Calculated properties

Q: What does r²SCAN give for RbNbBr6 [I-4] (temperature: 600, doping: 21)?
A: The computed band gap with SOC (negative for band overlap) is 1.62 eV.

Q: What does r²SCAN give for K2Nb4O11 [R3c]?
A: The density is 4.91 g/cc, the energy relative to competing phases is -8 meV per atom and the atomization energy per atom is 6.29 eV per atom.

Q: What does phonons alone in r²SCAN, at 300 K give for Ca3Al2Ge2 [Immm]?
A: The r2SCAN electron mean free path at room temperature is 8.4 nm.

Task: estimate the r²SCAN result for ThOs2P2 [I4/mmm].
Answer: formation enthalpy -0.81 eV per atom

Task: estimate the r²SCAN+U result for FeF2 [Pbca].
Answer: density 4.60 g/cc and energy relative to competing phases 29 meV per atom
Measurements on FeF2 (rutile, P42/mnm) find a density of 4.28 g/cm³.

Task: estimate the r²SCAN+rVV10 result for Sc2RhH2 [I4/mmm].
Answer: density 5.44 g/cc, energy relative to competing phases 54 meV per atom, atomization energy per atom 4.62 eV per atom and N(E_F) 0.24 per eV per atom

Task: estimate the r²SCAN result for Cu2TeSe [P-4m2].
Answer: volume per atom 22.4 Å3/atom

Task: estimate the r²SCAN result for Mg2RhH7 [R-3m].
Answer: magnetic moment per atom 0.00 Bohr magnetons per atom

Q: What does GGA-PBEsol give for CsKLiGaF6 [F-43m] (remark: without LO-TO splitting)?
A: The highest Γ-point phonon frequency is 481 1/cm.

Task: estimate the HSE result for ordered LiGaTe0.5Se1.5 [C2].
Answer: computed electronic band gap 2.99 eV

Task: estimate the HSE06+D3 result for RbNaTe [Pnma].
Answer: computed electronic band gap 3.09 eV

Task: estimate the r²SCAN+rVV10 result for SrZn2As2 [P-3m1] (remark: without LO-TO splitting).
Answer: highest Γ-point phonon frequency 198 1/cm

Q: What does r²SCAN+rVV10 give for SrSnGeSe3S [Ama2]?
A: The formation enthalpy is -0.99 eV per atom.

Task: estimate the r²SCAN+D4 result for Y2CI2 [R-3m].
Answer: magnetic moment per atom 0.00 Bohr magnetons per atom

Task: estimate the r²SCAN result for ReGa4 [Im-3m].
Answer: density 8.11 g/cc, atomization energy per atom 3.92 eV per atom and N(E_F) 0.359 per eV per atom

Task: estimate the r²SCAN result for LiHoAl2 [Fm-3m].
Answer: density 4.74 g/cc, energy relative to competing phases 195 meV per atom and N(E_F) 0.26 per eV per atom

Q: What does r²SCAN give for Na2Zn(SeO3)2 [R-3]?
A: The formation enthalpy is -1.38 eV per atom.

Task: estimate the r²SCAN+rVV10 result for PdZrCl6 [C2/c].
Answer: computed electronic band gap 1.75 eV

Q: What does r²SCAN give for BSeS [Aea2]?
A: The density is 3.76 g/cc, the energy relative to competing phases is 235 meV per atom and the atomization energy per atom is 3.99 eV per atom.

Task: estimate the r²SCAN result for beta-MoGe2.
Answer: phonon-limited resistivity at room temperature along the most conductive direction (r2SCAN) 19.61 micro-ohm cm, resistivity ratio of the least conductive to the most conductive direction at the r2SCAN level 1.66, Ziman resistivity ρ_e-ph at T = 77 K (r²SCAN) 2.88 micro-ohm cm, phonon-limited temperature coefficient of resistivity α (r2SCAN, 300 K) 0.383 % per K, electron transport lifetime τ_tr at room temperature (Drude model, r2SCAN) 39.2 fs and ħω_p (r²SCAN) 2.16 eV

Q: What does r²SCAN+rVV10 give for Mg3MnSe4 [P-43m]?
A: The ferroelectric double-well depth is 0.0 meV per atom and the barrier height ΔE for switching the polarization from +P to −P is 0.0 meV per atom.

Task: estimate the r²SCAN+rVV10 result for LiBeBr3 [P42/mnm].
Answer: formation enthalpy -1.36 eV per atom

Task: estimate the vdW-DF-cx result for NbOBrCl [C2].
Answer: formation enthalpy -1.78 eV per atom

Q: What does isotropic Eliashberg theory in PBEsol give for La3GaO [Pm-3m]?
A: The superconducting critical temperature T_c from the isotropic Eliashberg equations is 0.2 K.